Ta2Co2Au (P4/mbm); r²SCAN; first-neighbor distance r(Ta–Co) 2.50 Å; first-neighbor distance r(Co–Au) 2.73 Å
U2As (P21/m); r²SCAN; nearest-neighbour U–U distance 2.55 Å; first-neighbor distance r(U–As) 2.94 Å
tetragonal Ca2Au2In (P4/mbm); r²SCAN; nearest-neighbour Au–Au distance 2.85 Å; first-neighbor distance r(Ca–Au) 2.96 Å; first-neighbor distance r(Au–In) 3.08 Å
Ta6RuGa (Pm-3); r²SCAN; nearest-neighbour Ta–Ta distance 2.54 Å; first-neighbor distance r(Ta–Ru) 2.87 Å; first-neighbor distance r(Ta–Ga) 2.88 Å